Simulation summary

HSE06 run on (100)-oriented TaTi4N4 surface (I4/m), 13.3 Å film finished: mean density of states in a window of roughly ±0.2 eV centred on EF = 0.314 states/eV per atom